First-principles data

DFT-r2SCAN gives the (100) AuGaMg6 surface in I4/mmm, tetragonal (4.9 Å slab) an average distance from each atom to its closest neighbor of 2.872 Å, a film thickness measured between the outermost atomic centers of 2.948 Å and a min. internuclear distance of 2.781 Å. DFT-PBEsol gives a (010)-oriented film of Co5CuPt6 (approximately 11 Å in thickness, {110}-oriented in the parent tetragonal frame, iron in place of the outermost cobalt) an average distance from each atom to its closest neighbor of 2.580 Å, a thickness t measured between outermost atomic centres of 9.525 Å and a minimum distance d_min from a substitution site to any atom in the rest of the slab of 2.578 Å. HSE06+D3 gives an isolated sheet of P2PdS6 in C2, monoclinic (layer count 2) an average distance from each atom to its closest neighbor of 2.060 Å, a thickness t measured between outermost atomic centres of 9.803 Å and a mean layer spacing of 6.646 Å. DFT-PBEsol gives a (001)-oriented film of BMoTa (thickness ≈ 8 Å, indices referred to the ordered cell, Ni substituted for the outermost Mo) an average distance from each atom to its closest neighbor of 2.193 Å, a thickness t measured between outermost atomic centres of 6.045 Å and a minimum distance d_min from a substitution site to any atom in the rest of the slab of 2.481 Å. DFT-r2SCAN predicts that the (11-20) CrLa2O6Zn surface in R-3, rhombohedral (5.5 Å slab) has an average distance from each atom to its closest neighbor of 1.949 Å, a film thickness measured between the outermost atomic centers of 5.075 Å and a min. internuclear distance of 1.741 Å. DFT-r2SCAN predicts that the (100) Hf2N2O surface in C2/m, monoclinic (11.1 Å slab) has an average distance from each atom to its closest neighbor of 2.073 Å, a film thickness measured between the outermost atomic centers of 9.782 Å and a min. internuclear distance of 1.951 Å. DFT-PBEsol predicts that the (10-10) Co3FePd2 surface in P-3m1, trigonal (9.1 Å slab) has an average distance from each atom to its closest neighbor of 2.424 Å, a film thickness measured between the outermost atomic centers of 8.372 Å and a min. internuclear distance of 2.316 Å. r2SCAN+rVV10 gives a sheet of RuTlOCl4 in C2/m (1 layer) an average distance from each atom to its closest neighbor of 2.305 Å, a thickness t measured between outermost atomic centres of 3.268 Å, a lattice parameter a of 3.659 Å and a unit cell dimension b of 7.044 Å. DFT-r2SCAN gives the (010) AuPd5 surface in C2/m, monoclinic (16.6 Å slab) an average distance from each atom to its closest neighbor of 2.742 Å, a film thickness measured between the outermost atomic centers of 15.15 Å and a min. internuclear distance of 2.704 Å. DFT-r2SCAN gives the (100) InPt2Sr2 surface in C2/c, monoclinic (19.9 Å slab) an average distance from each atom to its closest neighbor of 2.865 Å, a film thickness measured between the outermost atomic centers of 18.52 Å and a min. internuclear distance of 2.671 Å. DFT-r2SCAN predicts that the (001) Ni4Pt5 surface in C2/m, monoclinic (22.7 Å slab) has an average distance from each atom to its closest neighbor of 2.577 Å, a film thickness measured between the outermost atomic centers of 21.54 Å and a min. internuclear distance of 2.404 Å. DFT-r2SCAN predicts that the (001) surface of Pb2CdTe3 in Immm (13.2 Å film) has an average distance from each atom to its closest neighbor of 3.002 Å, a film thickness measured between the outermost atomic centers of 10.96 Å and a min. internuclear distance of 2.845 Å. DFT-r2SCAN predicts that the (010) Pt5Ta surface in C2/m, monoclinic (7.8 Å slab) has an average distance from each atom to its closest neighbor of 2.660 Å, a film thickness measured between the outermost atomic centers of 5.780 Å and a min. internuclear distance of 2.603 Å. r2SCAN+D3(BJ) gives an isolated sheet of SbSe in C2/m, monoclinic (1-layer) an average distance from each atom to its closest neighbor of 2.657 Å, a thickness t measured between outermost atomic centres of 3.918 Å, a lattice parameter a of 3.927 Å and a unit cell dimension b of 4.214 Å. DFT-r2SCAN predicts that the (110) In2Pd8Zn surface in C2/m, monoclinic (3.9 Å slab) has an average distance from each atom to its closest neighbor of 2.648 Å, a film thickness measured between the outermost atomic centers of 3.094 Å and a min. internuclear distance of 2.599 Å. DFT-r2SCAN gives the (010) surface of Ag2TlAsS4 in I222 (16.9 Å film) an average distance from each atom to its closest neighbor of 2.397 Å, a film thickness measured between the outermost atomic centers of 16.30 Å and a min. internuclear distance of 2.148 Å. DFT-PBEsol gives the (110) Al2IrV surface in Fm-3m, cubic (4.3 Å slab) an average distance from each atom to its closest neighbor of 2.599 Å, a film thickness measured between the outermost atomic centers of 2.857 Å and a min. internuclear distance of 2.598 Å. rVV10 predicts that an isolated sheet of BO3Sb in P-1, triclinic (1-layer) has an average distance from each atom to its closest neighbor of 1.511 Å, a thickness t measured between outermost atomic centres of 3.841 Å, a lattice parameter a of 4.603 Å and a unit cell dimension b of 4.825 Å. DFT-r2SCAN gives the (110) surface of Hf4RhIn in P4/mmm (6.8 Å film) an average distance from each atom to its closest neighbor of 2.852 Å, a film thickness measured between the outermost atomic centers of 5.143 Å and a min. internuclear distance of 2.697 Å. DFT-PBEsol gives a (10-10)-oriented film of InLaPdPt (~8 Å thick, outermost La replaced by Ce) an average distance from each atom to its closest neighbor of 2.731 Å, a thickness t measured between outermost atomic centres of 6.214 Å and a minimum distance d_min from a substitution site to any atom in the rest of the slab of 2.763 Å. DFT-r2SCAN predicts that the (100) GaRhRuTa surface in I-4m2, tetragonal (8.2 Å slab) has an average distance from each atom to its closest neighbor of 2.613 Å, a film thickness measured between the outermost atomic centers of 6.540 Å and a min. internuclear distance of 2.579 Å. DFT-r2SCAN predicts that the (100) surface of Mo2Sb3 in C2/m (11.8 Å film) has an average distance from each atom to its closest neighbor of 2.731 Å, a film thickness measured between the outermost atomic centers of 10.31 Å and a min. internuclear distance of 2.678 Å. DFT-r2SCAN gives the (100) surface of Y2IrNiAl in Imm2 (6.2 Å film) an average distance from each atom to its closest neighbor of 2.580 Å, a film thickness measured between the outermost atomic centers of 4.229 Å and a min. internuclear distance of 2.411 Å. DFT-r2SCAN predicts that the (110) surface of HfNbIn in I4mm (7.5 Å film) has an average distance from each atom to its closest neighbor of 2.921 Å, a film thickness measured between the outermost atomic centers of 5.674 Å and a min. internuclear distance of 2.882 Å. DFT-r2SCAN gives the (100) NTiZr surface in Pmn2_1, orthorhombic (4.7 Å slab) an average distance from each atom to its closest neighbor of 2.021 Å, a film thickness measured between the outermost atomic centers of 3.096 Å and a min. internuclear distance of 1.925 Å. DFT-PBEsol gives the (001) IrNb surface in Pmma, orthorhombic (9.6 Å slab) an average distance from each atom to its closest neighbor of 2.704 Å, a film thickness measured between the outermost atomic centers of 8.708 Å and a min. internuclear distance of 2.676 Å. DFT-r2SCAN gives the (11-20) C2Nb4PSn surface in P-6m2, hexagonal (4.9 Å slab) an average distance from each atom to its closest neighbor of 2.261 Å, a film thickness measured between the outermost atomic centers of 3.892 Å and a min. internuclear distance of 2.072 Å. DFT-r2SCAN gives the (101) Mo5TaV4 surface in P4/mmm, tetragonal (9.0 Å slab) an average distance from each atom to its closest neighbor of 2.553 Å, a film thickness measured between the outermost atomic centers of 8.125 Å and a min. internuclear distance of 2.433 Å. DFT-r2SCAN gives the (100) O6Ru2Zn surface in P4_2/mnm, tetragonal (9.1 Å slab) an average distance from each atom to its closest neighbor of 1.876 Å, a film thickness measured between the outermost atomic centers of 9.046 Å and a min. internuclear distance of 1.760 Å. DFT-r2SCAN gives the (100) GaMnPd2 surface in I4/mmm, tetragonal (7.9 Å slab) an average distance from each atom to its closest neighbor of 2.625 Å, a film thickness measured between the outermost atomic centers of 6.238 Å and a min. internuclear distance of 2.579 Å. DFT-HSE06 gives the (100) SSe2Te2Zn5 surface in I-4m2, tetragonal (6.1 Å slab) an average distance from each atom to its closest neighbor of 2.448 Å, a film thickness measured between the outermost atomic centers of 4.696 Å and a min. internuclear distance of 2.315 Å. DFT-r2SCAN gives the (100) NiSi surface in Pmmn, orthorhombic (7.4 Å slab) an average distance from each atom to its closest neighbor of 2.293 Å, a film thickness measured between the outermost atomic centers of 5.811 Å and a min. internuclear distance of 2.253 Å.